DFT results

r2SCAN+D3(BJ)-ATM+SOC run on HfTi2N2 [Immm], (100) surface, 7.7 Å film (remark: doubtful: it includes the strain energy of another functional's geometry) finished: surface energy = 3.28 J/m²
r2SCAN+SOC run on Pd7GaAs2 (100) surface [I4/mmm], 5.9 Å film (remark: doubtful: it includes the strain energy of another functional's geometry) finished: surface energy = 1.16 J/m²
DFT-r2SCAN run on lithium hexachloroiridate(IV) (Li2IrCl6) [R-3] finished: magnetic moment = 0.11 μB per atom
Stillinger-Weber (force field) run on ZnCd3Hg4Te8 [Cm] finished: volume = 33.1 Å³ per atom
DFT-r2SCAN run on B3N2As [P3m1], Ge dopant on an As site (Ge_As) (site 2 of 2), 1 in 8 finished: lattice constant a = 2.834 Å, lattice constant c = 14.26 Å, mean distance from the doped site to its 4 nearest neighbours = 1.948 Å, change in volume per atom = -0.400 %
DFT-PBEsol run on Fe8Zn [I4/mmm], (100) surface, 8.4 Å film finished: work function = 4.21 eV
DFT-r2SCAN run on MnCo5Ga2 [I4/mmm], (100) surface, 6.0 Å film finished: magnetic moment = 1.42 μB per atom
PET-OMat-S (machine-learned potential) run on Fe2Co2Ni [I4mm] finished: shear modulus (Hill average) = 50.81 GPa, Young's modulus (Hill average) = 137.1 GPa, elastic constant C11 = 272.0 GPa, elastic constant C12 = 56.58 GPa, elastic constant C13 = 124.9 GPa, elastic constant C33 = 207.2 GPa
DFT-r2SCAN run on Zr2Nb5C3 [R-3m], neutral vacant Zr site (Va_Zr), 40-atom cell finished: density of states within about 0.4 eV of the Fermi level = 0.687 states/eV per atom
DFT-r2SCAN run on Ra2LaOsO6 [Fm-3m], neutral vacant Ra site (Va_Ra), 30-atom cell (remark: not the ground state) finished: mean outward shift of the defect site's first shell of neighbours = 0.079 Å, largest shift of a host atom = 0.120 Å
DFT-PBEsol run on BaCu4P2 [R-3m] finished: lowest optical phonon at the zone centre (negative if imaginary) = 78.25 cm⁻¹
DFT-PBEsol run on Hf3Zr3GaBi2 (10-10) surface [P-62m], 19.7 Å film finished: work function = 3.76 eV